Computed values

We ran r2SCAN shifted to the HSE06 gap on CaAl2B28 in No. 1 and found that its refractive index at 589 nm in a direction 15° from the b axis is 3.14, its n (λ = 589 nm, E at 19° to c) is 3.18 and its refractive index at 589 nm in a direction 30° from the a axis is 3.26. When C22H36CuN6O12 in No. 2 is calculated with r2SCAN+rVV10 shifted to the HSE06 gap, the refractive index at 589 nm in a direction 30° from the a axis is 1.51, the n (λ = 589 nm, E at 27° to c) is 1.68 and the refractive index at 589 nm in a direction 40° from the b axis is 1.78. We ran r2SCAN+rVV10 shifted to the HSE06 gap on Rb2Al2P2S9 in No. 31 and found that its index of refraction along a at a wavelength of 589 nm is 2.07, its refractive index nb at 589 nm is 2.13 and its c-axis refractive index at 589 nm is 2.13. When AgCo(SeO3)2 in Pna21 is calculated with r2SCAN+U shifted to the HSE06 gap, the index of refraction along a at a wavelength of 589 nm is 2.17, the refractive index nb at 589 nm is 2.26 and the c-axis refractive index at 589 nm is 2.25.